DFT results

With GGA-PBEsol, we obtain for B<sub>5</sub>N<sub>4</sub>Sb [I-4, no. 82] a volume of 7.9 Å³/atom. With rSCAN, we obtain for Nb<sub>3</sub>Cu<sub>2</sub>Al [P4/mmm, no. 123] a density of states within about 0.2 eV of the Fermi level of 0.617 states/eV per atom.